{"compound": "gaseous SiH3(Me-amd)⁻", "system": "doublet, anion of: (N,N'-dimethylacetamidinato)silane", "method": "ωB97X-D3(BJ)", "remark": "the ion is at best metastable", "smallest hydrogen–silicon–nitrogen angle [°]": 93, "widest H–Si–N angle [°]": 163, "N-Si-N bond angle [°]": 70}
{"compound": "monolayer MoS2, with one top S in 16 missing", "system": "etch step NF3(g) → F (on 2 Mo) + NF2 (near the surface, with no covalent bond to it) (NF3 breaking its N-F bond), 1.40 nm² cell", "method": "HSE06-D3(BJ)//r2SCAN+rVV10", "remark": "not checked against measurements", "binding energy of the reactant to the surface (negative if bound) [eV]": -0.17}
{"compound": "silicon nitride wet-etch step in which water, aided by NH3, cleaves the Si-N bond of the model cluster Si(NHSiH3)2(OH)-NHSiH3 in aqueous solution", "system": "3 further explicit waters, etchant at 1 mol/L, associative path", "method": "LC-ωPBE-D3(BJ)/SMD//B3LYP-D4", "remark": "this method missed its lab check; the change with temperature is unreliable; ωB97M-V's Si-N barriers are far below those from measured etch rates", "log₁₀(k_TST/s⁻¹) per bond (80 °C, [etchant] = 1 M)": 0.9}
{"compound": "gaseous ZnMe2(thf)", "system": "name: dimethyl(tetrahydrofuran)zinc", "method": "ωB97M-V without VV10//ωB97X-D3(BJ)", "total dipole moment [D]": 3.29}
{"compound": "HfHF3···AlH2F product complex formed by gas-phase ligand exchange between HfF4 and AlH3", "system": "singlet", "method": "r2SCAN-D4//ωB97X-D3(BJ)", "remark": "not checked against measurements", "H(298 K) − ΣH(free reactants, 298 K) [kJ/mol]": -118.0}
{"compound": "gas-phase reaction Li(OiPr) → Li + OiPr", "method": "PBE0-D3(BJ)", "remark": "not checked against measurements", "bond dissociation energy at 298 K (as an enthalpy) [kJ/mol]": 354.3, "ΔrS(298 K, 1 bar) [J/(mol K)]": 118}
{"compound": "ZnInGaO4", "space_group": "R3m", "system": "Nb on Ga's site, ordered model, charge +2, no free-carrier scattering, 1e20 defects/cm³, averaged over directions", "method": "PBEsol (partly with r2SCAN force constants) + T-matrix and Boltzmann transport", "remark": "the same calculation in r2SCAN missed its lab check on dopants that give free carriers; the real, disordered material conducts heat much less well", "lattice thermal conductivity at 300 K with defect scattering from the mass difference only [W/m-K]": 23.0}
{"compound": "trigonal Cu2Al3", "space_group": "P-3m1", "system": "substitutional Al on the Cu sublattice paired with a single Cu vacancy", "method": "PBEsol + transition-state theory with r2SCAN vibrations", "remark": "the same calculation in r2SCAN missed its lab check on diffusion in compounds; a lower path may exist", "log₁₀(D_d / cm² s⁻¹) of the defect itself at 300 °C, perpendicular to the c axis": -10.3}
{"compound": "amorphous SiO2 with 4.1 OH per nm²", "system": "C atom (in C7H11NZr; bonded to 3 H and N; one of 2 alike) of the adsorbed product of the step O-H* + O-Zr(C5H5)(NMe2)2* → (O)2Zr(C5H5)(NMe2)* + HNMe2 (earlier: ZrCp(NMe2)3 binds at O-H and loses NMe2 as HNMe2), coverage 0.69 per nm²", "method": "PBEsol ΔSCF on r2SCAN+rVV10 geometries", "remark": "its lab check passed, but had no case like this; one small patch, and a learned potential made the glass; the surface is metastable, as it has a lower form; the product may have lower forms", "C 1s binding energy (referenced to the vacuum level of the adsorbate-free surface, calibrated to one measured line) [eV]": 291.23}
{"compound": "a free-standing (101) film of 6 cation layers cut from rutile (P42/mnm) TiO2", "system": "at -2% biaxial strain, bare", "method": "r2SCAN+rVV10", "remark": "not checked against measurements", "average surface M–O_2c bond length [Å]": 1.83, "average Bader charge of 2-fold coordinated surface O [e]": -1.10, "average surface M–O_3c bond length [Å]": 1.99, "average Bader charge of 3-fold coordinated surface O [e]": -1.22}
{"compound": "dissociation of an isolated TaF3 molecule into TaF2 and F⁻ upon capture of a free electron", "method": "PBE0-D3(BJ)//ωB97X-D3(BJ)", "remark": "not checked against measurements; a ground state's spin is unsure", "thermodynamic energy threshold E_thr at 0 K [eV]": 3.10}
{"compound": "gas-phase dissociation Al(NMe2)3⁻ → Al(NMe2)2⁻ + NMe2", "method": "ωB97M-V//ωB97X-D3(BJ)", "remark": "not checked against measurements; the ion is at best metastable", "0 K dissociation energy [eV]": 2.45}
{"compound": "GaEt3 adsorbed on bare W(110)", "system": "coverage 0.88 per nm², intact", "method": "rev-vdW-DF2", "remark": "the same calculation in r2SCAN+rVV10 missed its lab check; at best metastable, as a reacted form is lower in r2SCAN+rVV10", "adsorption energy, defined as E(adsorbate/surface) − E(surface) − E(free adsorbate) [eV]": -2.07}
{"compound": "silicon (100)-(2×1) surface, dimer dangling bonds each saturated by one H", "system": "reaction Si-H* + HfCp(NMe2)3 → Si-Hf(C5H5)(NMe2)2* + HNMe2 (ligand exchange on a hydrogen-ended surface), 1.18 nm² cell", "method": "transition-state theory on HSE06-D3(BJ)//r2SCAN+rVV10", "remark": "not checked against measurements", "base-10 logarithm of the rate constant (s⁻¹) at 100 °C, with the adsorbed state as the initial state": 5.5, "base-10 logarithm of the rate constant (s⁻¹) at 200 °C, with the adsorbed state as the initial state": 7.0, "base-10 logarithm of the rate constant (s⁻¹) at 300 °C, with the adsorbed state as the initial state": 7.9, "base-10 logarithm of the rate constant (s⁻¹) at 400 °C, with the adsorbed state as the initial state": 8.6}
{"compound": "ligand redistribution Nb(CH3O)5(g) + AlH3(g) → NbH(CH3O)4(g) + AlH2(CH3O)(g)", "method": "collision theory for hard spheres 5 Å across", "remark": "not checked against measurements; no saddle was found, and the real rate may be far lower; the pair may be trapped as a complex", "upper bound on log10 k_HPL at 100 °C (k in cm³/molecule/s)": -9.4, "upper bound on log10 k_HPL at 200 °C (k in cm³/molecule/s)": -9.3, "upper bound on log10 k_HPL at 300 °C (k in cm³/molecule/s)": -9.3, "upper bound on log10 k_HPL at 400 °C (k in cm³/molecule/s)": -9.2}
{"compound": "CF adsorbed on TiN(111), with a full layer of NH in the places of the next N", "system": "coverage 1.08 per nm², reacted: split into CHN (with NH from the surface, unbound) and F (on Ti), 1 C-F bond opened", "method": "RPBE", "remark": "not checked against measurements; an idealized termination; other products may be lower", "reaction energy for chemisorption from the gas, with reaction at the surface (negative = exothermic) [eV]": -4.09}
{"compound": "gaseous SiF4(PMe3)", "system": "name: tetrafluoro(trimethylphosphine)silicon", "method": "B2GP-PLYP-D3(BJ)//ωB97X-D3(BJ)", "remark": "not checked against measurements", "IP_vert [eV]": 9.96, "adiabatic ionization energy (cation is a weakly bound complex of fragments) [eV]": 7.73}
{"compound": "zinc-blende GaP", "space_group": "F-43m", "system": "O on P's site, net spin 0 μB at charge +1 and 1 μB at charge 0", "method": "HSE06", "remark": "this level is far from its measurements", "(+/0) charge transition level above the VBM [eV]": 1.39, "(+/0) charge transition level below the CBM [eV]": 0.87, "lab value": "GaP (F-43m): defect level above the valence band 1.453 eV (for O, donor, first electron, P site, optical threshold from valence band to 1S(A1), optical absorption threshold); GaP (zincblende, F-43m): defect level below the conduction band 0.896 eV (for O, donor, P site)"}
{"compound": "gas-phase reaction HfCl4 + Si(OCH3)(OSiH3)3 → Hf(OSi(OSiH3)3)Cl3 + CH3Cl", "system": "second reactant: a molecular model of a methoxy group; surface modeled: silica", "method": "ωB97M-V//ωB97X-D3(BJ)", "remark": "not checked against measurements", "enthalpy of reaction at 298 K [kJ/mol]": -37.7, "free enthalpy of reaction Δ_rG at 100 °C and 1 bar [kJ/mol]": -24.9, "free enthalpy of reaction Δ_rG at 200 °C and 1 bar [kJ/mol]": -21.6, "free enthalpy of reaction Δ_rG at 300 °C and 1 bar [kJ/mol]": -18.5, "free enthalpy of reaction Δ_rG at 400 °C and 1 bar [kJ/mol]": -15.4}
{"compound": "the reaction SiF3CH3* → SiF2CH3* + F* on Ru(0001)", "method": "optB88-vdW//rev-vdW-DF2", "remark": "the same calculation in rev-vdW-DF2 missed its lab check; DFT didn't follow the whole path", "activation barrier relative to the adsorbed reactant [eV]": 0.50, "transition-state energy relative to the gas-phase reactant [eV]": 0.11}
{"compound": "gaseous MoCpBr2⁻", "system": "triplet, anion of: dibromo(cyclopentadienyl)molybdenum", "method": "ωB97X-D3(BJ)", "net Hirshfeld charge on the Mo atom [e]": 0.27, "cyclopentadienyl Hirshfeld charge q(Cp) [e]": -0.41, "Hirshfeld charge on each Br atom [e]": -0.43, "net Hirshfeld spin population at the Mo site": 1.59, "Hirshfeld spin population ρ_s(Cp)": 0.20, "Hirshfeld spin population on each Br atom": 0.10}
{"compound": "the reactant complex of the gas-phase reaction Ru(dmbd)(CO)2 + SiH3NHSiH3 → RuH(N(SiH3)2)(dmbd)(CO)2", "system": "singlet; second reactant: a molecular model of an imide bridge; surface modeled: silicon nitride; dmbd: 2,3-dimethylbutadiene", "method": "ωB97X-D3(BJ)", "d(H–N) for the bond broken by the reaction [Å]": 1.01, "Mayer bond order of the H–N bond broken in the reaction": 0.91, "distance between the Ru and H atoms that become bonded in the reaction [Å]": 3.57, "Ru–H Mayer BO (bond made in the reaction)": 0.00, "distance between the Ru and N atoms that become bonded in the reaction [Å]": 3.45, "Ru–N Mayer BO (bond made in the reaction)": 0.00}
{"compound": "Heusler ScNi2Ga", "system": "(001) top surface, current along [110], single crystal with fully diffuse surfaces", "method": "r2SCAN + a Boltzmann size-effect model", "remark": "not checked against measurements; its bulk resistivity comes from a calculation that missed its lab check", "film resistivity ρ at t = 5 nm, T = 295 K [micro-ohm cm]": 27.6, "film resistivity ρ at t = 10 nm, T = 295 K [micro-ohm cm]": 24.6, "film resistivity ρ at t = 20 nm, T = 295 K [micro-ohm cm]": 23.1}
{"compound": "dissociative attachment process e + IrOCl → O + IrCl⁻ in the gas phase", "method": "B2GP-PLYP-D3(BJ)//ωB97X-D3(BJ)", "remark": "not checked against measurements; a ground state's spin is unsure", "thermodynamic energy threshold E_thr at 0 K [eV]": 3.72}